DFT results

| compound | system | functional | remark | result |
|---|---|---|---|---|
| amorphous In-Ga-Zn oxide (In:Ga:Zn = 1:4:1) | O atom (neighbours Ga at 1.80 Å (which has 4 O), Ga at 2.04 Å (5 O), In at 2.14 Å (6 O)), defect-free, quenched sample 1, 1 eV broadening, energy scale calibrated to ZnO's measured peak | r2SCAN with half a core hole | such values missed their lab check; a learned potential made the glass | onset of the O K-edge absorption (where the cross-section reaches 0.25 Mb) 531.83 eV; centroid of the O K-edge absorption (over 528 to 548 eV) 538.90 eV; peak energy of the O K-edge absorption (1st of 4 peaks) 534.9 eV; peak energy of the O K-edge absorption (2nd of 4 peaks) 538.2 eV; peak energy of the O K-edge absorption (3rd of 4 peaks) 539.7 eV; peak energy of the O K-edge absorption (4th of 4 peaks) 544.8 eV |
| amorphous Ga-Zn oxide (Ga:Zn = 5:1) | O atom (neighbours Ga at 1.83 Å (which has 4 O), Ga at 1.95 Å (5 O), Zn at 2.07 Å (4 O)), defect-free, quenched sample 3, 1 eV broadening, energy scale calibrated to ZnO's measured peak | LAK with a full core hole on r2SCAN geometries | such values missed their lab check; a learned potential made the glass | onset of the O K-edge absorption (where the cross-section reaches 0.25 Mb) 532.44 eV; centroid of the O K-edge absorption (over 528 to 548 eV) 538.29 eV; peak energy of the O K-edge absorption (1st of 2 peaks) 534.3 eV; peak energy of the O K-edge absorption (2nd of 2 peaks) 540.7 eV |
| a-In-Ga-O (cation ratio In:Ga = 2:1) | O atom (neighbours Ga at 1.87 Å (which has 5 O), In at 2.19 Å (5 O), In at 2.19 Å (6 O)), undefected host, quenched structure no. 3, broadening width 1 eV, energies corrected to reproduce the experimental peak in ZnO | LAK with a full core hole on r2SCAN geometries | such values missed their lab check; a learned potential made the glass | onset of the O K-edge absorption (where the cross-section reaches 0.25 Mb) 531.60 eV; centroid of the O K-edge absorption (over 528 to 548 eV) 538.21 eV; peak energy of the O K-edge absorption (1st of 3 peaks) 533.3 eV; peak energy of the O K-edge absorption (2nd of 3 peaks) 536.0 eV; peak energy of the O K-edge absorption (3rd of 3 peaks) 537.4 eV |
| a-In-Ga-O (cation ratio In:Ga = 1:5) | hydroxyl's O at interstitial H (charge +1) | LAK with a full core hole on r2SCAN geometries | such values missed their lab check; a learned potential made the glass; some sites include a lasting rearrangement of the glass | onset of the O K-edge absorption (where the cross-section reaches 0.25 Mb, with 1 eV broadening, calibrated to ZnO's measured peak, mean over 32 sites) 533.93 eV; onset of the O K-edge absorption (where the cross-section reaches 0.25 Mb, with 1 eV broadening, calibrated to ZnO's measured peak, lowest of 32 sites) 533.32 eV; onset of the O K-edge absorption (where the cross-section reaches 0.25 Mb, with 1 eV broadening, calibrated to ZnO's measured peak, highest of 32 sites) 534.87 eV; scatter (1σ) of the onset of the O K-edge absorption (over 32 sites) 0.35 eV; onset of the O K-edge absorption (where the cross-section reaches 0.25 Mb, with 1 eV broadening, calibrated to ZnO's measured peak, mean over the 14 sites where it's bonded to 2 Ga) 534.11 eV; onset of the O K-edge absorption (where the cross-section reaches 0.25 Mb, with 1 eV broadening, calibrated to ZnO's measured peak, mean over the 5 sites where it's bonded to 2 In and 1 Ga) 533.75 eV |